Simulation summary

- ZnGaPS [Cc], no spin: r2SCAN+rVV10 calculated energy gap 2.30 eV